[DFT-PBEsol] GaZrSc₂C [#123]: bulk elastic modulus = 121 GPa
[DFT (r2SCAN)] Au2SbTe [P-6m2], on the lattice of Cu2SbTe: density of electronic states g(E) within roughly 0.2 eV on either side of the Fermi level = 0.326 states/eV per atom, polarization-averaged intraband plasma energy = 7.955 eV, Drude plasma frequency for light polarized in the basal plane = 7.660 eV, Drude plasma energy ħω_p along the c axis = 8.515 eV, direction-averaged ρλ = 9.831 10⁻¹⁶ Ω m², product of resistivity and electron mean free path in the ab plane = 10.46 10⁻¹⁶ Ω m²
[PET-OMat-S (machine-learned potential)] Nb₅Cu [#65]: bulk elastic modulus = 159 GPa
[DFT (r2SCAN)] In₂S₃ (indium sulfide) [#12]: minimum first-shell coordination distance d_min of S = 2.568 Å, distance from S to its farthest first-shell neighbor = 2.788 Å
[DFT-PBEsol] KCsAsH [#156]: directional harmonic mean hole mass ⟨1/mh*⟩⁻¹ = 1.328 mₑ, C11 = 24.27 GPa, C12 = 12.79 GPa, C13 = 2.97 GPa, C33 = 11.04 GPa
[M06] CdIn2SiO6 [R-3]: calculated VBM–CBM gap = 3.28 eV
[HSEsol] Al₃B₂P₃As₂ [#160], +1.5% biaxial strain parallel to (0001): calculated minimum direct band gap = 1.285 eV, strain energy per atom = 5.117 meV per atom, direction-averaged in-plane stress σip (positive for tension) = 3.064 GPa
[HSEsol] Co₄LuY₃ [#8], under 5 GPa pressure (remark: doubtful: it relaxed to a cell whose proportions differ from the given one's by over 8%): calculated VBM–CBM gap = 0.00 eV
[MACE-MPA-0 (machine-learned potential)] Pd₃Sr₂Ge [#166] (remark: without LO-TO splitting): highest-frequency Γ mode without LO–TO splitting = 175 1/cm
[MACE-MPA-0 (machine-learned potential)] SnAg₂BeTeSe₃ [#1]: Voigt–Reuss–Hill shear modulus = 15.14 GPa, polycrystalline Young's modulus (Hill) = 40.83 GPa, maximum zone-centre phonon frequency ω_max of the modelled cell = 455.2 1/cm, mixing energy relative to BeAg₂SnSe₄ and BeAg₂SnTe₄ in the I-4 structure = 9.023 meV per atom, polycrystalline Poisson's ratio ν (Hill average) = 0.348, longitudinal wave speed cL in a polycrystal = 3.416 km s⁻¹
[hybrid DFT (HSE06)] Cd₂BaN₂ [#164]: calculated minimum direct band gap = 0.756 eV
[DFT-PBEsol] Al₆GaAs₅P₂ [#160]: zero-frequency electronic refractive index (directional average) = 3.097
[PBEsol+SOC] Ru₄TaCN₄ [#156]: density of electronic states g(E) within roughly 0.2 eV on either side of the Fermi level = 0.808 states/eV per atom
[hybrid DFT (HSE06)] β-bismuth tetratitanate, -2% biaxial strain parallel to (001): lowest zone-center optical phonon frequency (negative if imaginary) = -49.95 1/cm
[DFT (r2SCAN)] 2H-silver aluminate, shear strain of +2.25% between the [11-20] and [0001] directions: average nearest-neighbour interatomic distance = 1.965 Å, minimum first-shell coordination distance d_min of Ag = 2.110 Å, distance from Ag to its farthest first-shell neighbor = 2.110 Å
[DFT-PBEsol] ordered Cd₀.₅Zn₀.₅O [#160]: cell volume per atom = 13.8 A^3/atom
[r2SCAN+SOC] SnTi₂N [#194]: ΔEf = -1.17 eV/atom
[SOGGA] Ru₄VSc₃ [#123]: ΔEf = -0.43 eV/atom
[MACE-MPA-0 (machine-learned potential)] Cu3C [R-3c]: cell volume per atom = 11.4 A^3/atom
[MACE-MPA-0+D3(BJ) (machine-learned potential)] ordered Ca₂NCl₀.₅I₀.₅ [#187], under 8 GPa pressure: lowest zone-center optical phonon frequency (negative if imaginary) = 83.42 1/cm
[PET-OMAD-S (machine-learned potential)] WTa₄ [#166]: cell volume per atom = 17.2 A^3/atom
[hybrid DFT (HSE06)] AgFr₄Br₃ [#65]: ΔEf = -1.37 eV/atom
[PET-OMAD-S (machine-learned potential)] BeAu2SiSe4 [I-42m]: cell volume per atom = 21.8 A^3/atom
[DFT (r2SCAN)] CuLi₅O₄ [#12]: calculated VBM–CBM gap = 1.39 eV